Simulation summary

Calculations on tetragonal MnCo5P [P4/mmm] with DFT (PBEsol) yield a density of 8.582 g/cm³, a mean distance to the nearest neighbour of 2.260 Å, a lattice constant a of 3.505 Å, a lattice constant c of 5.995 Å and a mean distance from the Co site to its first shell of neighbours of 2.344 Å. Calculations on half-Heusler titanium cobalt antimonide (under uniaxial strain of -2% in the [110] direction) with r2SCAN meta-GGA yield a density of 7.638 g/cm³, a mean distance to the nearest neighbour of 2.504 Å, a shortest distance from Co to its first shell of neighbours of 2.497 Å, a longest distance from Co to its first shell of neighbours of 2.557 Å and a mean transverse strain of 0.582 %. Calculations on monoclinic TlGaO2Cl2 [C2/c] with r2SCAN+D3(BJ) yield a density of 5.606 g/cm³, a mean distance to the nearest neighbour of 2.153 Å, a lattice constant a of 7.114 Å, a lattice constant b of 16.20 Å, a lattice constant c of 5.204 Å and a β of the conventional cell of 131.8 °. Calculations on orthorhombic ordered Nb0.5Ta0.5W0.5Mo0.5 [Cmm2] with r2SCAN meta-GGA yield a density of 13.75 g/cm³, a mean distance to the nearest neighbour of 2.760 Å, a lattice constant a of 3.217 Å, a lattice constant b of 4.614 Å, a lattice constant c of 9.011 Å and a mean distance from the Nb site to its 14 nearest neighbours of 2.978 Å. Experiment gives Nb0.5Ta0.5W0.5Mo0.5 (bcc, Im-3m) a density of 13.75 g/cm³ (as-cast, near-equiatomic). With r2SCAN meta-GGA, we obtain for Hg5S2SeTe2 [C2/m] a density of 9.426 g/cm³, a mean distance to the nearest neighbour of 2.742 Å, a lattice constant a of 13.72 Å, a lattice constant b of 4.112 Å, a lattice constant c of 10.11 Å and a β of the conventional cell of 120.0 °. With r2SCAN meta-GGA, we obtain for rhombohedral YInS3 [R3c] a density of 4.160 g/cm³, a mean distance to the nearest neighbour of 2.597 Å, a lattice constant a of 6.776 Å, a lattice constant c of 18.06 Å and a mean distance from S to its 4 nearest neighbours of 2.701 Å. With HSE06 hybrid DFT, we obtain for rhombohedral ScIn3BN5 [R3m] a density of 5.786 g/cm³, a mean distance to the nearest neighbour of 1.960 Å, a lattice constant a of 3.387 Å, a lattice constant c of 40.76 Å and a mean distance from the B site to its 4 nearest neighbours of 1.883 Å. With r2SCAN meta-GGA, we obtain for monoclinic Hg3STeSe [Cc] a density of 7.720 g/cm³, a mean distance to the nearest neighbour of 2.634 Å, a lattice constant a of 7.615 Å, a lattice constant b of 13.22 Å, a lattice constant c of 7.610 Å and a β of the conventional cell of 109.3 °. With r2SCAN meta-GGA, we obtain for trigonal B8As7P [P3m1] a density of 4.963 g/cm³, a mean distance to the nearest neighbour of 2.032 Å, a lattice constant a of 6.690 Å, a lattice constant c of 5.542 Å, a mean distance from P to its 4 nearest neighbours of 1.989 Å and a mean distance from As to its 4 nearest neighbours of 2.069 Å. With r2SCAN+D3(BJ), we obtain for TiVMoSnS8 [P2/m] a density of 4.016 g/cm³, a mean distance to the nearest neighbour of 2.424 Å, a lattice constant a of 6.129 Å, a lattice constant b of 3.392 Å, a lattice constant c of 11.34 Å and a β of the conventional cell of 90.00 °. With DFT (PBEsol), we obtain for cubic YGdAl4 [F-43m] a density of 4.920 g/cm³, a mean distance to the nearest neighbour of 2.923 Å, a lattice constant a of 7.819 Å and a mean distance from the Gd site to its 16 nearest neighbours of 3.278 Å. Calculations on B3PAsSb [Imm2] with r2SCAN meta-GGA yield a density of 5.013 g/cm³, a mean distance to the nearest neighbour of 2.071 Å, a lattice constant a of 3.427 Å, a lattice constant b of 3.430 Å, a lattice constant c of 14.66 Å and a mean distance from the B site to its 4 nearest neighbours of 2.108 Å. Calculations on Mn2RuSi [Pmmm] with DFT (PBEsol) (remark: doubtful) yield a density of 8.421 g/cm³, a mean distance to the nearest neighbour of 2.464 Å, a lattice constant a of 2.880 Å, a lattice constant b of 4.000 Å, a lattice constant c of 4.092 Å and a mean distance from the Ru site to its 8 nearest neighbours of 2.483 Å. With r2SCAN meta-GGA, we obtain for InPS2Se2 [P1] a density of 3.783 g/cm³, a mean distance to the nearest neighbour of 2.178 Å, a lattice constant a of 5.896 Å, a lattice constant b of 5.897 Å, a lattice constant c of 6.148 Å and a mean distance from the In site to its 4 nearest neighbours of 2.564 Å. With DFT (PBEsol), we obtain for tetragonal Na3UO4 [I4/mmm] a density of 5.805 g/cm³, a mean distance to the nearest neighbour of 2.197 Å, a lattice constant a of 4.604 Å, a lattice constant c of 10.01 Å and a mean distance from the Na site to its 6 nearest neighbours of 2.453 Å. With r2SCAN meta-GGA, we obtain for V5RhSi2 [P-4m2] a density of 6.740 g/cm³, a mean distance to the nearest neighbour of 2.390 Å, a lattice constant a of 4.642 Å, a lattice constant c of 4.730 Å and a mean distance from the Si site to its 12 nearest neighbours of 2.612 Å.